DFT results

Compound & Space group & Functional & Directional harmonic mean hole mass ⟨1/m$_h$*⟩⁻¹ [mₑ] \\
\hline
Ga$_5$P$_2$As$_2$Sb & Imm2, No. 44 & WC & 0.102 \\